Computed values

amorphous SiO2 with 4.1 OH per nm², Mo(CO)6 adsorbed on a full inhibitor layer of butylphosphonic acid (bound by BuPO3H2 + OH* → PC4H10O3* + H2O; 3.4 per nm²), less one molecule per cell,, 1.45 nm² cell
functional: r2SCAN+rVV10
remark: one patch of a glass that a learned potential made; the slab has a lower form
nearest-neighbour distance from the molecule's C to inhibitor O: 2.92 Å
height of the precursor Mo atom above the topmost heavy atom of the undisturbed layer: -1.7 Å
q$_{Bader}$ of the adsorbed molecule: -0.02 e